Simulation summary

SbAsF6 (Pm, no. 6), Si_As defect, 1 out of 4 by PBE+D3(BJ) → total spin magnetic moment of the cell 1 Bohr magnetons
ordered Sn0.25Ge0.25Si0.5O2 (C2, no. 5), Fe_Ge defect, 1 out of 4 by DFT (PBEsol) → total spin magnetic moment of the cell 4 Bohr magnetons, largest atomic spin magnetic moment 2.743 Bohr magnetons
ScGaAl2N4 (P3m1), Zn substituting for Al (site 1 of 2), 1 in 8 by DFT (PBE) → total spin magnetic moment of the cell 1 Bohr magnetons, largest atomic spin magnetic moment 0.128 Bohr magnetons
Mg2Pd3O8 (P6_3mc, no. 186), Ir_Pd defect, 1 out of 6 by PBE+U (remark: doubtful) → total spin magnetic moment of the cell 1 Bohr magnetons, largest atomic spin magnetic moment 0.525 Bohr magnetons
Sn3GeO8 (Immm), neutral Sn vacancy (site 2 of 2), 24-atom cell by DFT (PBEsol) → total spin magnetic moment of the cell 3.997 Bohr magnetons, largest atomic spin magnetic moment 0.624 Bohr magnetons
orthorhombic Ca2Si (Pnma), Co substituting for Ca (4-fold site), 1 in 16 by DFT (r2SCAN) (remark: doubtful: the moment doesn't fit the electron count, so bands are partly filled on this k-mesh) → total spin magnetic moment of the cell 2.802 Bohr magnetons, largest atomic spin magnetic moment 1.919 Bohr magnetons
Al2AsPO8 (I-4), Hg substituting for Al, 1 in 4 by DFT (PBEsol) → total spin magnetic moment of the cell 1 Bohr magnetons, largest atomic spin magnetic moment 0.188 Bohr magnetons
ordered Hf0.5Zr0.5SiO4 (I-4m2, no. 119), H_i[0] defect, calculated in a cell of 36 atoms by AM05 → total spin magnetic moment of the cell 1 Bohr magnetons, largest atomic spin magnetic moment 0.414 Bohr magnetons
ordered Ge0.8Si0.2 (C2/m, no. 12), Vac_Ge[0] defect (site 4 of 4), calculated in a cell of 30 atoms by DFT (PBEsol) (remark: doubtful) → total spin magnetic moment of the cell 0.197 Bohr magnetons, largest atomic spin magnetic moment 0.019 Bohr magnetons
Ga5AlPAs5 (P3m1, no. 156), Te_As defect (site 4 of 5), dopant: Te, 20% by DFT (r2SCAN) (remark: doubtful) → total spin magnetic moment of the cell 0.306 Bohr magnetons, largest atomic spin magnetic moment 0.051 Bohr magnetons
ordered Sn0.8Ge0.2Se0.2Te0.8 (Cm, no. 8), Ge_Te[0] defect (site 3 of 4), calculated in a cell of 30 atoms by DFT (PBE) (remark: doubtful) → total spin magnetic moment of the cell 0.233 Bohr magnetons, largest atomic spin magnetic moment 0.037 Bohr magnetons
MgZnO2 (R-3m), N substituting for O, under -3% of biaxial strain in the (0001) plane ({111} on the underlying cubic axes), 1 in 14 by PBE+U → total spin magnetic moment of the cell 1 Bohr magnetons, largest atomic spin magnetic moment 0.419 Bohr magnetons
ordered Mg0.5Zn0.5Se (P-4m2, no. 115), Fe_Mg defect, dopant: Fe, 12.5% by DFT (PBE) → total spin magnetic moment of the cell 4.001 Bohr magnetons, largest atomic spin magnetic moment 3.279 Bohr magnetons
GaTe, Ga_Te[0] defect in a sheet, calculated in a cell of 36 atoms by WC (remark: doubtful) → total spin magnetic moment of the cell 0.988 Bohr magnetons
ScBi2GaO6 (R3, no. 146), Pb_Bi defect (site 1 of 2), 1 out of 8 by DFT (PBE) → total spin magnetic moment of the cell 0.998 Bohr magnetons, largest atomic spin magnetic moment 0.177 Bohr magnetons
SrSnO3 (R-3, no. 148), In_Sn defect, 1 out of 6 by AM05 → total spin magnetic moment of the cell 1 Bohr magnetons, largest atomic spin magnetic moment 0.154 Bohr magnetons
In2Ga5As7 (P1, no. 1), As_Ga[0] defect (site 3 of 5), calculated in a cell of 28 atoms by DFT-LDA (remark: doubtful) → total spin magnetic moment of the cell 0.000 Bohr magnetons
Li8PbO6 (R-3, no. 148), Vac_Li[0] defect (3-fold site), calculated in a cell of 30 atoms by vdW-DF-cx → total spin magnetic moment of the cell 1 Bohr magnetons, largest atomic spin magnetic moment 0.136 Bohr magnetons
Y2ScAlO6 (R-3), neutral Sc vacancy, 40-atom cell by DFT (r2SCAN) → total spin magnetic moment of the cell 3 Bohr magnetons, largest atomic spin magnetic moment 0.319 Bohr magnetons
K6MgO4 (P6_3mc, no. 186), K_Mg[0] defect, calculated in a cell of 44 atoms by DFT (PBEsol) → total spin magnetic moment of the cell 0.963 Bohr magnetons, largest atomic spin magnetic moment 0.205 Bohr magnetons
Ge5Si (P6_3mc, no. 186), P_Si defect, 1 out of 6 by DFT (PBE) (remark: doubtful) → total spin magnetic moment of the cell 0.244 Bohr magnetons, largest atomic spin magnetic moment 0.016 Bohr magnetons
AlPS4 (I222, no. 23), I_S defect, dopant: I, 25% by DFT-LDA (remark: doubtful) → total spin magnetic moment of the cell 0.001 Bohr magnetons, largest atomic spin magnetic moment 0.000 Bohr magnetons
YSc2InN4 (I-4m2, no. 119), Zn_In defect, (001)-oriented, in-plane biaxial strain of -0.75%, 1 of 5 sites doped by DFT (PBEsol) (remark: doubtful) → total spin magnetic moment of the cell 0.407 Bohr magnetons, largest atomic spin magnetic moment 0.043 Bohr magnetons
Ta2O5 (C2/m), Sn substituting for Ta, 25% Sn by DFT (PBE) → total spin magnetic moment of the cell 1 Bohr magnetons, largest atomic spin magnetic moment 0.430 Bohr magnetons